formula & symmetry & system & theory & result \\
\hline
Ba$_4$Ge$_3$O$_{10}$ & I4/mmm & +1.5% uniaxial strain along [110], other dimensions held & PET-MAD-S 1.6+D3(BJ) (machine-learned potential) & energy relative to the unstrained cell 2.603 meV/atom; uniaxial stress, positive in tension 4.188 GPa \\
ZnBeSe$_2$ & I-42d & +3% shear strain between [110] and [001] & CHGNet 0.3.0 (machine-learned potential) & energy relative to the unstrained cell 1.303 meV/atom; shear stress 0.698 GPa \\